Simulation summary

Task: estimate the a dielectric-dependent hybrid + spin-orbit coupling result for β-Al0.5In0.25Ga1.25O3/β-Al0.25Ga1.75O3 on β-AlIn0.5Ga0.5O3(−201).
Answer: electron barrier from the first layer into the second -0.146 eV, calculated first layer's gap 5.06 eV and calculated second layer's gap 5.03 eV

Q: What does r2SCAN+rVV10 give for the triclinic Ca2V2O7 (100)/tetragonal HfGeO4 (001) interface?
A: The work of separation is 1.23 J/m², the shortest distance across is 1.97 Å and the interface dipole is -0.912 eV.

Q: What does r2SCAN+rVV10 with HSE06 band edges give for the SnS2/GaGeTe vdW heterojunction (remark: unreliable, as it has next to no gap; this method failed a lab check: barrier for holes)?
A: The hole barrier from the lower sheet into the upper is 2.04 eV.

Task: estimate the r2SCAN+rVV10 with HSE06 band edges result for Ir(001) on ThO2(110) (fluorite structure).
Answer: electron barrier 3.41 eV

Task: estimate the r2SCAN+rVV10 result for the orthorhombic BeAl2O4 (100)/TiO2 (101) [P4_2/mnm] interface.
Answer: work of separation 2.06 J/m², shortest distance across 1.77 Å and interface dipole -0.477 eV

Q: What does r2SCAN+rVV10 give for Fm-3m VN(100) on Pna21 BiInO3(110)?
A: The shortest distance across is 1.94 Å and the interface dipole is 0.275 eV.

Q: What does r2SCAN+rVV10 give for the Al (111)/monolayer WSi2N4 contact?
A: The unrelaxed work of separation is 0.323 J/m², the spacing is 3.53 Å, the work function of the contact is 4.13 eV and the change of vacuum level on adding the sheet is -0.473 eV.

Task: estimate the HSE06 with r2SCAN's spin-orbit shift result for the MgBr2/MgPSe3 vdW heterojunction.
Answer: calculated lower sheet's gap 3.04 eV and calculated upper sheet's gap 5.90 eV

Q: What does r2SCAN+rVV10 with HSE06 band edges give for P63/mmc Na3Sb(10-10) on Pnma YCrO3(110)?
A: The valence offset (film less substrate) is 2.05 eV and the conduction offset (film less substrate) is -1.49 eV.

Q: What does r2SCAN+rVV10 give for the orthorhombic ZrSi (010)/rhombohedral Bi (0001) interface?
A: The work of separation is 0.824 J/m², the shortest distance across is 2.98 Å and the contact potential is 0.424 eV.

Task: estimate the r2SCAN+rVV10 result for Ag(111) on Sr-ended SrHfO3(101) (orthorhombic perovskite structure).
Answer: spacing 2.61 Å

Q: What does HSE06 with r2SCAN's spin-orbit shift give for the WSi2N4/HgI2 vdW heterojunction?
A: The calculated lower sheet's gap is 2.56 eV and the calculated upper sheet's gap is 2.73 eV.

Task: estimate the r2SCAN+rVV10 result for the cubic Al (100)/tetragonal MgSb2O6 (100) interface.
Answer: shortest distance across 1.75 Å and interface dipole -1.50 eV

Task: estimate the r2SCAN+rVV10 result for the cubic NdZn (110)/trigonal Ag2F (01-11) interface.
Answer: work of separation 3.69 J/m², shortest distance across 2.07 Å and contact potential -1.38 eV

Q: What does r2SCAN+rVV10 give for the trigonal Sb2Te (0001)/orthorhombic SiSe2 (100) interface?
A: The shortest distance across is 3.64 Å and the interface dipole is 0.183 eV.

Q: What does r2SCAN+rVV10 give for I4/mmm In(101) on R-3 MgPSe3(0001)?
A: The shortest distance across is 3.58 Å and the interface dipole is -0.0839 eV.

Q: What does r2SCAN+rVV10 with HSE06 band edges give for Fm-3m BaO(100) on P4/nmm CaHBr(001)?
A: The valence offset (film less substrate) is 3.49 eV and the conduction offset (film less substrate) is 1.56 eV.

Task: estimate the r2SCAN+rVV10 result for Fm-3m YP(100) on R-3m SrCN2(01-12) (remark: this method failed a lab check: work of separation).
Answer: work of separation 1.02 J/m²

Q: What does r2SCAN+rVV10 with HSE06 band edges give for HfNI on In2Se3-tet?
A: The electron barrier from the lower sheet into the upper is 0.110 eV.

Task: estimate the r2SCAN+rVV10 with HSE06 band edges result for a hexagonal NbSi2 (0001) contact on trigonal GeO2 (10-10) (remark: this method failed a lab check: a barrier's change between two metals on one substrate).
Answer: electron barrier 1.33 eV and hole barrier 4.10 eV

Q: What does r2SCAN+rVV10 with HSE06 band edges give for cubic PbS (100)/cubic GaP (110)?
A: The valence offset (film less substrate) is 0.677 eV and the conduction offset (film less substrate) is -1.09 eV.

Task: estimate the r2SCAN result for Ir5Rh7 [Cmmm, No. 65].
Answer: calculated band gap 0.0 eV

Task: estimate the r2SCAN+rVV10 result for the orthorhombic Li2PdO2 (001)/monoclinic Ga2O3 (100) interface.
Answer: work of separation 1.17 J/m², shortest distance across 1.86 Å and interface dipole -1.11 eV

Q: What does r2SCAN+rVV10 give for R-3m Bi2GeTe4(0001) on Fd-3m Si(111)?
A: The shortest distance across is 2.71 Å.